Simulation summary

When wurtzite BeS ((11-20) in-plane biaxial strain of -1.5%) is calculated with DFT-r2SCAN, the energy relative to the unstrained cell is 4.764 meV/atom and the mean in-plane stress, positive in tension is -3.465 GPa. When monoclinic ordered Sn0.5Si0.125Ge0.375 (Cm) (under uniaxial strain of +1% in the [001] direction) is calculated with DFT-PBEsol, the energy relative to the unstrained cell is 0.673 meV/atom and the uniaxial stress, positive in tension is 0.825 GPa. When trigonal ordered In0.5Al0.5P0.5As0.5 (P3m1) (applied [1-100]–[0001] shear of +1.5%) is calculated with DFT-r2SCAN, the energy relative to the unstrained cell is 0.522 meV/atom and the shear stress is 0.460 GPa. When rhombohedral ordered Ga0.5Al0.5P (R-3m) ((0001) in-plane biaxial strain of +3%) is calculated with SOGGA, the energy relative to the unstrained cell is 19.13 meV/atom and the mean in-plane stress, positive in tension is 4.855 GPa. We ran PET-OMAD-S (machine-learned potential) on wurtzite GaP (P6_3mc) ((10-10) in-plane biaxial strain of +2.4%) and found that its energy relative to the unstrained cell is 11.43 meV/atom and its mean in-plane stress, positive in tension is 3.672 GPa. When monoclinic ordered Hf0.5Zr0.5O2 (Pc) ((001) in-plane biaxial strain of -0.5%) is calculated with PET-OMat-S+D3(BJ) (machine-learned potential), the energy relative to the unstrained cell is 0.699 meV/atom and the mean in-plane stress, positive in tension is -2.026 GPa. When ZnTe (under uniaxial strain of +1% in the [111] direction) is calculated with LDA+SOC, the energy relative to the unstrained cell is 0.724 meV/atom and the uniaxial stress, positive in tension is 0.861 GPa. We ran DFT (LDA) on anatase TiO2 (I41/amd) (-1.6% biaxial strain in the (001) plane) and found that its energy relative to the unstrained cell is 5.130 meV/atom and its mean in-plane stress, positive in tension is -4.612 GPa. When tetragonal PbHgSe2 (P-4m2) ((110) in-plane biaxial strain of +2%) is calculated with DFT (LDA), the energy relative to the unstrained cell is 1.121 meV/atom and the mean in-plane stress, positive in tension is 0.268 GPa. We ran PET-MAD-S 1.6 (machine-learned potential) on triclinic Al2BeTe3Se (P1) (under uniaxial strain of -1.5% in the [100] direction) and found that its energy relative to the unstrained cell is 0.846 meV/atom and its uniaxial stress, positive in tension is -0.646 GPa. We ran DFT-r2SCAN on tetragonal GaSc2N3 (I4/mmm) (under biaxial strain of +2% in the (001) plane, other dimensions fixed) and found that its energy relative to the unstrained cell is 11.77 meV/atom and its mean in-plane stress, positive in tension is 8.492 GPa. We ran DFT-PBEsol on Cs2AgAuTe2 (P-6m2) (-0.5% uniaxial strain along [0001]) and found that its energy relative to the unstrained cell is 0.086 meV/atom and its uniaxial stress, positive in tension is -0.156 GPa. When Cd5ZnSSe5 (R3) (-1% biaxial strain in the (0001) plane) is calculated with PET-OMAD-S (machine-learned potential), the energy relative to the unstrained cell is 1.533 meV/atom and the mean in-plane stress, positive in tension is -0.925 GPa. We ran mBEEF on tetragonal Be2Cd2MgTe5 (I-4m2) (applied [001]–[110] shear of +2.25%) and found that its energy relative to the unstrained cell is 1.267 meV/atom and its shear stress is 0.584 GPa. We ran DFT-r2SCAN on cubic PbZr3Ba4O12 (Im-3m) (under uniaxial strain of -0.8% in the [111] direction) and found that its energy relative to the unstrained cell is 0.649 meV/atom and its uniaxial stress, positive in tension is -1.732 GPa. We ran PET-OMAD-S (machine-learned potential) on ZrScRh10 (C2/m) (-0.75% uniaxial strain along [100]) and found that its energy relative to the unstrained cell is 0.610 meV/atom and its uniaxial stress, positive in tension is -1.832 GPa. We ran Stillinger-Weber (force field) on ZnSe ((110) in-plane biaxial strain of -2%) and found that its energy relative to the unstrained cell is 6.199 meV/atom and its mean in-plane stress, positive in tension is -2.251 GPa. When triclinic CuSc3O6 (P-1) (under biaxial strain of +3% in the (010) plane, other dimensions fixed) is calculated with DFT-r2SCAN, the energy relative to the unstrained cell is 23.53 meV/atom and the mean in-plane stress, positive in tension is 10.85 GPa. When rhombohedral CdCN2 (R-3m) (under biaxial strain of +1% in the (0001) plane, other dimensions fixed) is calculated with r²SCAN+D3(BJ)-ATM, the energy relative to the unstrained cell is 1.497 meV/atom and the mean in-plane stress, positive in tension is 1.789 GPa. When tetragonal HfO2 (under biaxial strain of +2.4% in the (100) plane, other dimensions fixed) is calculated with DFT-r2SCAN, the energy relative to the unstrained cell is 15.33 meV/atom and the mean in-plane stress, positive in tension is 8.537 GPa. We ran MACE-MPA-0+D3(BJ) (machine-learned potential) on tetragonal ordered Sn0.5Ge0.5O2 (I-4m2) ((001) in-plane biaxial strain of -0.8%) and found that its energy relative to the unstrained cell is 1.153 meV/atom and its mean in-plane stress, positive in tension is -1.873 GPa. We ran MACE-MPA-0 (machine-learned potential) on VMnIrNi (Pmmm) (+2% uniaxial strain along [100], other dimensions held) and found that its energy relative to the unstrained cell is 4.873 meV/atom and its uniaxial stress, positive in tension is 6.107 GPa. We ran DFT-r2SCAN on monoclinic Zn4Cd2MgO7 (Cm) ((001) in-plane biaxial strain of -1%) and found that its energy relative to the unstrained cell is 1.651 meV/atom and its mean in-plane stress, positive in tension is -2.532 GPa. We ran r²SCAN+rVV10 on orthorhombic ordered In0.8Al0.2P0.8Sb0.2 (Imm2) (under uniaxial strain of +1.5% in the [010] direction) and found that its energy relative to the unstrained cell is 1.620 meV/atom and its uniaxial stress, positive in tension is 1.324 GPa. We ran PET-MAD-S 1.6+D3(BJ) (machine-learned potential) on YHBr2 (P63/mmc) (+1.2% biaxial strain in the (0001) plane) and found that its energy relative to the unstrained cell is 2.515 meV/atom and its mean in-plane stress, positive in tension is 1.493 GPa. We ran PET-OMat-S (machine-learned potential) on Pt3RhCu2Al6 (I4mm) (+1% biaxial strain in the (001) plane) and found that its energy relative to the unstrained cell is 1.246 meV/atom and its mean in-plane stress, positive in tension is 1.417 GPa. We ran DFT-PBEsol on Li2O (Pnma) (+1% uniaxial strain along [010], other dimensions held) and found that its energy relative to the unstrained cell is 0.373 meV/atom and its uniaxial stress, positive in tension is 1.556 GPa. We ran vdW-DF-C09 on CsAuF6 (R-3) (-2% biaxial strain in the (10-10) plane) and found that its energy relative to the unstrained cell is 2.756 meV/atom and its mean in-plane stress, positive in tension is -1.426 GPa. We ran DFT-PBEsol on orthorhombic Ge2SiC (Pmm2) (under biaxial strain of +3% in the (001) plane, other dimensions fixed) (remark: doubtful: the k-mesh, or the interpolation on it, may be too coarse) and found that its energy relative to the unstrained cell is 20.63 meV/atom and its mean in-plane stress, positive in tension is 6.640 GPa. When hexagonal TiS2 (P6_3mc) ((0001) in-plane biaxial strain of +2.4%) is calculated with r²SCAN+D3(BJ), the energy relative to the unstrained cell is 11.99 meV/atom and the mean in-plane stress, positive in tension is 3.981 GPa. When Ba3CaSe4 (P4/mmm) (-4.5% uniaxial strain along [110], other dimensions held) is calculated with DFT-PBEsol, the energy relative to the unstrained cell is 24.60 meV/atom and the uniaxial stress, positive in tension is -5.859 GPa. When orthorhombic CuNiRhHf (Pmmm) ((001) in-plane biaxial strain of +1.6%) is calculated with GAM (remark: doubtful), the energy relative to the unstrained cell is 5.272 meV/atom.